First-principles data

Crystal, Space group, Functional, Remark, Compression modulus [GPa]
cubic Pt6CoFe, "Fm-3m, no. 225", EAM (force field), -, 279
orthorhombic Ir2Zr2SiGe, "Pmn2_1, no. 31", SevenNet-0 (machine-learned potential), -, 174
tetragonal Al4CuTi5, "P4/mmm, no. 123", EAM (force field), -, 76
Mn3Co, Fm-3m, PET-OMat-S (machine-learned potential), -, 101
rhombohedral AuCs5As2, "R-3m, no. 166", hybrid DFT (HSE06), -, 16
trigonal CoIr2Ru3, "P-3m1, no. 164", DFT (r2SCAN), doubtful, 307
V3Cr, P4/mmm, PET-OMat-S (machine-learned potential), -, 185
tetragonal IrRu3Hf4, "I4/mmm, no. 139", DFT-PBEsol, -, 215
HfTi2Se, Cmcm, DFT-PBEsol, -, 142
tetragonal HgAgCuSiS4, "I-4, no. 82", PET-OMAD-S (machine-learned potential), -, 74
monoclinic InZnZr4, "C2/m, no. 12", DFT-PBEsol, -, 103
cubic AlWNbTi, "F-43m, no. 216", PET-OMat-S (machine-learned potential), -, 169